{"formula": "wurtzite GaN", "sg": "P63mc", "case": "B on Ga's site next to Li on Ga's site, net spin 1 μB at charge -1 and 0 μB at charge -2", "xc": "HSE06", "remark": "such values missed their lab check", "emission width at 0 K (electron capture at charge -1) [eV]": 0.49, "emission width at 0 K (hole capture at charge -2) [eV]": 0.37}
{"formula": "alpha-alumina", "sg": "R-3c, No. 167", "case": "substitutional copper on the aluminum site, net spin 1 μB at charge +1 and 2 μB at charge 0", "xc": "HISS", "remark": "such values missed their lab check", "emission width at 0 K (electron capture at charge +1) [eV]": 0.72}
{"formula": "zinc-blende GaAs", "sg": "F-43m", "case": "interstitial Ru, net spin 1 μB at charge +1 and 2 μB at charge 0", "xc": "r2SCAN", "remark": "such values missed their lab check", "emission width at 0 K (electron capture at charge +1) [eV]": 0.11}
{"formula": "zinc-blende SiGe", "case": "complex formed by substitutional gallium on the silicon site and the hydrogen interstitial, an ordered alloy, net spin 1 μB at charge -1 and 0 μB at charge -2, in a metastable form at charge -1", "xc": "r2SCAN", "remark": "one charge is never the lowest (negative U); the pair isn't bound at some charges; depends on the cell's size; such values missed their lab check", "emission width at 0 K (electron capture at charge -1) [eV]": 0.10, "emission width at 0 K (hole capture at charge -2) [eV]": 0.05}
{"formula": "A-lanthanum oxide", "case": "substitutional antimony on the lanthanum site, net spin 1 μB at charge -1 and 0 μB at charge -2, in a metastable form at charge -1", "xc": "DD-r2SCAN", "remark": "one charge is never the lowest (negative U); the host also self-traps holes; such values missed their lab check", "emission width at 0 K (hole capture at charge -2) [eV]": 0.43}
{"formula": "beta-silicon carbide", "case": "substitutional silver on the silicon site, net spin 3 μB at charge 0 and 2 μB at charge -1", "xc": "DD-r2SCAN", "remark": "the spin is unsure; such values missed their lab check", "emission width at 0 K (electron capture at charge 0) [eV]": 0.33, "emission width at 0 K (hole capture at charge -1) [eV]": 0.33}
{"formula": "monoclinic gallium oxide", "case": "substitutional bismuth on the gallium site, on the Ga site with 6 O neighbours at a mean 2.00 Å, net spin 0 μB at charge +2 and 1 μB at charge +1", "xc": "HISS", "remark": "such values missed their lab check", "emission width at 0 K (electron capture at charge +2) [eV]": 0.65}
{"formula": "diamond (carbon)", "case": "aluminum-vacancy complex, net spin 0 μB at charge +1 and 1 μB at charge 0", "xc": "DD-r2SCAN", "remark": "such values missed their lab check", "emission width at 0 K (electron capture at charge +1) [eV]": 0.25, "emission width at 0 K (hole capture at charge 0) [eV]": 0.26}
{"formula": "monoclinic HfO2", "sg": "P21/c", "case": "C on O's site next to La on Hf's site, on the O site with 4 Hf neighbours at a mean 2.20 Å, net spin 0 μB at charge -1 and 1 μB at charge -2, in a metastable form at charge -2", "xc": "HISS", "remark": "a lower electronic state was found; the host also self-traps holes; such values missed their lab check", "emission width at 0 K (hole capture at charge -2) [eV]": 0.45}
{"formula": "diamond-cubic germanium", "case": "sulfur-vacancy complex, net spin 0 μB at charge 0 and 1 μB at charge -1", "xc": "HISS", "remark": "the spin is unsure; such values missed their lab check", "emission width at 0 K (electron capture at charge 0) [eV]": 0.09, "emission width at 0 K (hole capture at charge -1) [eV]": 0.06}
{"formula": "sinoite (disilicon dinitride oxide)", "case": "substitutional manganese on the silicon site, net spin 2 μB at charge +1 and 3 μB at charge 0", "xc": "HSE06", "remark": "such values missed their lab check", "emission width at 0 K (electron capture at charge +1) [eV]": 0.60}
{"formula": "zinc-blende CdTe", "sg": "F-43m", "case": "Zr on Cd's site, net spin 0 μB at charge +2 and 1 μB at charge +1", "xc": "DD-r2SCAN", "remark": "such values missed their lab check", "emission width at 0 K (electron capture at charge +2) [eV]": 0.15, "emission width at 0 K (hole capture at charge +1) [eV]": 0.14}
{"formula": "rutile SnO2", "sg": "P42/mnm", "case": "Os on Sn's site, net spin 3 μB at charge +1 and 2 μB at charge 0", "xc": "HISS", "remark": "such values missed their lab check", "emission width at 0 K (electron capture at charge +1) [eV]": 0.49, "emission width at 0 K (hole capture at charge 0) [eV]": 0.49}
{"formula": "m-zirconia", "case": "carbon interstitial, net spin 0 μB at charge +4 and 1 μB at charge +3, in a metastable form at charge +3", "xc": "HISS", "remark": "one charge is never the lowest (negative U); the host also self-traps holes; such values missed their lab check", "emission width at 0 K (hole capture at charge +3) [eV]": 0.83}
{"formula": "2H-tungsten disulfide", "sg": "P63/mmc, No. 194", "case": "vacancy on the sulfur sublattice, net spin 0 μB at charge 0 and 1 μB at charge -1", "xc": "HISS", "remark": "such values missed their lab check", "emission width at 0 K (electron capture at charge 0) [eV]": 0.11, "emission width at 0 K (hole capture at charge -1) [eV]": 0.10}
{"formula": "cuprite (cuprous oxide)", "case": "substitutional nitrogen on the oxygen site, net spin 1 μB at charge 0 and 0 μB at charge -1", "xc": "r2SCAN", "remark": "such values missed their lab check", "emission width at 0 K (electron capture at charge 0) [eV]": 0.12, "emission width at 0 K (hole capture at charge -1) [eV]": 0.12}